Calculated properties

- amorphous In2O3, O atom (bonded to 5 In; 2.77 Å from the defect) at interstitial H (charge -1; as H on metal; nearest metals In at 1.8 Å, In at 2.0 Å, In at 2.9 Å, In at 3.1 Å and In at 3.1 Å): DFT (r2SCAN) (remark: such values missed their lab check; a learned potential made the glass; usually not the lowest form at this charge; includes a lasting rearrangement of the glass; the sign means little, as η is near 1) electric quadrupole coupling constant C_Q of the O-17 nucleus -1.19 MHz, EFG tensor asymmetry 0.92
- amorphous In-Ga-Zn oxide (In:Ga:Zn = 2:1:1), Ga atom (neighbours O at 1.80, 1.83, 1.86 and 1.87 Å; nearest metal Zn at 3.13 Å; 2.27 Å from the defect) at interstitial H (charge +1; as a hydroxyl; nearest metals Ga at 2.3 Å, In at 2.6 Å, In at 2.8 Å, Ga at 3.1 Å and In at 3.2 Å): HSE06 ΔSCF on r2SCAN geometries (remark: not checked against measurements; a learned potential made the glass; includes a lasting rearrangement of the glass; without the cell's charged background, about 0.2 eV higher per unit of positive charge) Ga 2p chemical shift in binding energy, referenced to the average of all Ga sites in the defect-free film -0.04 eV
- ferroelectric orthorhombic HfO2, (Y(Hf) + Zr(Hf)) complex, charge +1, spin 1, about C1 symmetry, nucleus: O with 3 Hf at 2.06 to 2.30 Å and 1 O at 2.31 Å, 2.81 Å from the atom with the most spin: hybrid DFT (HSE06) (remark: the electron may be partly the host's own) principal component of A(¹⁷O) with the smallest absolute value 5.20 MHz, ¹⁷O HFC principal value A_ii (second largest in magnitude) 6.15 MHz, ¹⁷O principal hyperfine coupling constant (largest in magnitude) -80.4 MHz, core-polarization contribution to the ¹⁷O isotropic hyperfine coupling constant 24.7 MHz
- A-La2O3, Ge(La), overall spin moment 1 μB when the defect charge is 0, 0 μB when it is -1, metastable arrangement when it is -1: HISS (remark: one charge is never the lowest (negative U)) generalized coordinate change ΔQ, charge states 0/-1 4.94 amu^½ Å, largest atomic displacement between the 0 and -1 charge states 0.65 Å
- Ga vacancy with added H near the interface of amorphous SiO2 on β-Ga2O3(-201), 2.5 Å on the β-Ga2O3 side of interface 1: hybrid DFT (HSE06) (remark: one site in one model; this method missed its lab check) Fermi-contact term A_iso for O-17, atom of highest spin density, q = +1 -50.5 MHz
- HfN [Fm-3m, No. 225], unsupported 0.68-nm-thick nanosheet with (100) faces, made, number of atomic layers: 3, T: 300 K, transport axis: [011]: PBEsol + non-self-consistent spin-orbit coupling on rescaled r2SCAN geometries (remark: not checked against measurements) ballistic conductance per unit width 7.83 G₀/nm, specific ballistic conductance G_b/A 0.901 ×10¹⁵ S/m², ballistic G/A as a fraction of the bulk value 0.786, conductivity relative to bulk at the same constant relaxation time 0.662
- short-circuited Au(111)/wurtzite Zn0.67Mg0.33O(0001)/Au(111) capacitor, fcc gold constrained to the film's in-plane cell, ordered alloy 8 cationic layers thick with minority cations along zigzag chains, one domain, sharp interfaces, polarization directed away from the electrode next to the first layer: r2SCAN+rVV10 (remark: not checked against measurements; an electrode reconstructed) plane-resolved DOS at E = E_F in cation plane no. 7 0.0024 per eV per cation, plane-resolved DOS at E = E_F in cation plane no. 8 0.021 per eV per cation
- wurtzite AlN co-doped with Zn (16.7% of cation sites) and Hf (16.7% of cation sites), (0001) film, -3% biaxial strain, Al32Zn8Hf8N48 SQS cell, homogeneous polarization switching via the h-BN-like structure: r2SCAN+rVV10 saddle-point volume per cation site 21.18 Å³, saddle-point c/a ratio 1.615, calculated E_g (at the transition state) 2.4 eV